Calculated properties

| compound | symmetry | functional | result |
|---|---|---|---|
| Hf7ZrV6Fe6W4 | R3m | DFT (r2SCAN) | density 11.71 g cm⁻³; mean nearest-neighbour (NN) spacing 2.700 Å; a 5.133 Å; lattice constant c 50.68 Å; mean bond length at the Zr site for 16-fold coordination 3.031 Å; mean bond length at the Hf site for 16-fold coordination 3.054 Å |
| Mg4HfZr3Cu3AgIn4 | R3m | DFT (r2SCAN) | density 7.038 g cm⁻³; mean nearest-neighbour (NN) spacing 2.879 Å; a 9.555 Å; lattice constant c 11.70 Å; mean bond length at the Hf site for 14-fold coordination 3.092 Å; mean bond length at the Zr site for 14-fold coordination 3.130 Å |
| Hf3TiZn | Cmcm | DFT (r2SCAN) | density 10.94 g cm⁻³; mean nearest-neighbour (NN) spacing 2.925 Å; a 4.434 Å; lattice parameter b 19.81 Å; lattice constant c 4.483 Å; mean bond length at the Ti site for 12-fold coordination 3.101 Å |
| Ca2Mg10AlGa3 | C2 | DFT (PBEsol) | density 2.539 g cm⁻³; mean nearest-neighbour (NN) spacing 2.818 Å; a 9.392 Å; lattice parameter b 10.53 Å; lattice constant c 8.235 Å; cell angle beta (conventional cell) 116.0 ° |
| YScIn4N6 | C2/m | DFT (r2SCAN) | density 7.308 g cm⁻³; mean nearest-neighbour (NN) spacing 2.303 Å; a 5.772 Å; lattice parameter b 9.821 Å; lattice constant c 5.767 Å; cell angle beta (conventional cell) 109.7 ° |
| Pt2BiSbSe2 | Pm | DFT (r2SCAN) | density 10.47 g cm⁻³; mean nearest-neighbour (NN) spacing 2.633 Å; mean bond length at the Sb site for 4-fold coordination 2.670 Å; mean bond length at the Bi site for 4-fold coordination 2.755 Å |
| NbSn2Se2S4 | C2/m | r2SCAN+D3(BJ) | density 4.857 g cm⁻³; mean nearest-neighbour (NN) spacing 2.541 Å; a 13.62 Å; lattice parameter b 3.597 Å; lattice constant c 8.848 Å; cell angle beta (conventional cell) 103.4 ° |
| Zr3Pt2Se10 | C2/m | HSE06+D3 | density 6.546 g cm⁻³; mean nearest-neighbour (NN) spacing 2.584 Å; a 14.21 Å; lattice parameter b 3.734 Å; lattice constant c 13.89 Å; cell angle beta (conventional cell) 90.23 ° |